Computed values

wurtzite aluminum nitride in P6₃mc, #186, substitutional As impurity at the Al site (As_{Al}), charge -1, spin 1/2, about Cs symmetry, nucleus: Al with 4 N at 1.82 to 1.91 Å, 3.43 Å from the atom with the most spin by DFT-HSE06 (remark: this charge is never the stable one; the isotropic part lacks core polarization) -> isotropic hyperfine parameter a for ²⁷Al -6.31 MHz, axial part b of the aluminum-27 hyperfine interaction (A∥ = A_iso + 2b) 1.04 MHz